DFT results

PW6B95-D3(BJ)//ωB97X-D3(BJ) predicts that the pre-reactive complex for the protonolysis reaction SiH₂Cl₂ + N₂H₄ → SiHCl₂NHNH₂ + H₂ in the gas phase (spin-zero state) (remark: not checked against measurements) has an enthalpy at 298 K relative to the separated reactants of -24.4 kJ/mol.
rev-vdW-DF2 gives SiH₂N(C(CH₃)(NCH(CH₃)₂))(CH(CH₃)₂) on the Co/Si-terminated CoSi(100) surface a N-Si bond length within the adsorbate of 1.96 Å and a longest Si-H bond length within the adsorbate of 1.51 Å.
HSE06-D3(BJ)//r2SCAN+rVV10 predicts that the etch step (*O)SiF3 + NH3(g) → *OH + SiF3(NH2)(g) (NH3 breaking the last Si-O back bond; once the site has reacted with 2 HF) on α-cristobalite SiO₂(101) at a single-silanol coverage of 4.9 groups/nm² (simulation cell of 1.63 nm²) has a lowest unoccupied level of the slab (after the step, with any gaseous product gone, relative to vacuum) of -1.28 eV.
LAK gives Pd2As [Cmc21] (r2SCAN structure, axes a < c < b) a mean Fermi velocity of 4.63 ×10⁵ m/s.
HSE06 ΔSCF on r2SCAN+rVV10 geometries predicts that a Cl atom (bonded to Ta, and to Al of the surface; one of 3 alike) of intact adsorbed TaCl5 on bare alpha-Al₂O₃ (0001) (surface coverage 0.73 nm⁻²) (remark: not checked against measurements) has a core-level Cl 2p3/2 binding-energy shift (relative to Cl bonded to Ta in gaseous TaCl5, 2.32 Å from its heavy neighbour) of -0.79 eV.
r2SCAN with semicore states gives an O atom (bonded to 2 In, 1 Ga and 1 Zn at 1.85 to 2.43 Å) in InGaZnO₄ (amorphous) (melt-quench model no. 6, without defects) (remark: such values missed their lab check; a learned potential made the glass) a quadrupole coupling C_Q of ¹⁷O of 2.79 MHz.
optB86b-vdW gives a GaS/α-In₂Se₃ heterostructure (monolayer on polar monolayer) (2×2 on √3×√3 cells, rotated by 30°, the polar layer strained to fit, as the polar layer's dipole switches from away from GaS to toward it) (remark: not checked against measurements) a change in energy of 0.57 meV/Å², a change in the electrostatic potential step (vacuum above minus below) of 2.158 V and a change in the mean electrostatic potential at GaS's atoms relative to the polar layer's of 1.041 V.
r2SCAN+rVV10 gives an α-PbO₂-type TiO₂ supercell (8 formula units) containing 2 Dy on the Ti sublattice and 1 oxygen vacancy (stress-free, lowest-energy arrangement identified) (remark: this method missed its lab check; the α-PbO2-type cell is probably only metastable; the α-PbO2-type cell is partly reconstructed; these methods wrongly put other TiO2 phases below rutile; the α-PbO2-type cell's phonons weren't tested) an energy relative to the rutile phase of -125.2 meV per formula unit.
transition-state theory on optB88-vdW//r2SCAN+rVV10 gives the reaction Mo(PhEt)2 → C16H19Mo* + H* (by C-H scission; Mo(PhEt)2 = bis(ethylbenzene)molybdenum) at a full inhibitor layer of acetic acid (bound by AcOH → C2H3O* + O* + ½ H2; 3.9 per nm²), less one molecule per cell, on bare Mo(110) (1.54 nm² cell, gas at 10 Pa) (remark: not checked against measurements; an unconfirmed saddle; the inhibitors move aside, over an unknown barrier; with estimated vibrations) a log10 of the reverse rate constant in s⁻¹ (250 °C) of 8.2 and a log10 of the reaction probability per collision (250 °C) of 0.0.
r2SCAN-D4//ωB97X-D3(BJ) gives the gas-phase dissociative ionization e⁻ + IrH(CO)2 → Ir(CO)2⁺ + H + 2 e⁻ (remark: not checked against measurements; a ground state's spin is unsure) a thermochemical threshold energy at 0 K of 11.41 eV.
r2SCAN meta-GGA gives the point defect Bᵢ in diamond (C) (at the energy minimum of the migration path) (remark: a rival form or path lies close; this method missed its lab check) a relaxation volume (charge +1, Fermi level at the valence band top) of 11.5 Å³ and a relaxation volume (charge +1, Fermi level at the conduction band bottom) of 12.3 Å³.
r2SCAN+rVV10//rev-vdW-DF2 gives an adlayer of Cp on Ru(10-11) (1.59 nm² cell) (remark: not checked against measurements; at best metastable in rev-vdW-DF2; a forced packing, past saturation) a mean formation energy per adsorbate (5.0 per nm², against CH4(g) and H2(g)) of 5.86 eV.
RPBE//r2SCAN+rVV10 predicts that the reaction H(surface) + HBr(g) → Br(surface) + H2(g) on Si(100)-(2×1), with one H on each dimer atom, after replacing 0.8 H per nm² by Br (1.18 nm² cell) (remark: r2SCAN+rVV10 missed its lab check on metals) has a mean reaction energy (from zero up to this coverage) of -0.69 eV.
rev-vdW-DF2 predicts that the band of the umbrella of NH3 bonded to Ga (3 modes per cell) on GaN(0001) with a full mixed monolayer on the first-layer Ga atoms (75% NH₂, 25% NH₃) (in-plane cell area of 1.0 nm²) (remark: the slab has an unscreened polarization field) has a harmonic wavenumber (intensity-weighted mean) of 1243 cm-1.
r2SCAN+rVV10 predicts that a near-interface Si dangling-bond defect backed by one Si and two O in SiO₂ on Si(111) (1.4 Å into the amorphous SiO2 from interface 1, total charge 0, reaction: Si• + NH3 → Si-NH2 + H) (remark: one path at one site in one model; the released atom ends up bonded, not free; an end point may not be fully relaxed; not checked against measurements) has an energy of the initial state relative to the neutral dangling bond alone and NH3 in the gas of -0.26 eV.
LDA on r2SCAN+rVV10 geometries predicts that a free-standing (100) slab of tetragonal (P42/nmc) Hf₀.₅Zr₀.₅O₂ with 8 cation layers (Miller indices referred to a 3.6 × 3.6 × 5.2 Å cell, alternating Hf and Zr planes, 2 O each replaced by 2 F per surface per 37 Å² cell) (remark: not checked against measurements; it may have no barrier to the lower form; rough, as the bare film leaves this phase; only metastable) has an energy change from the bare film (per O replaced by 2 F, taking up HF and giving off H2O, negative if favorable) of -2.131 eV.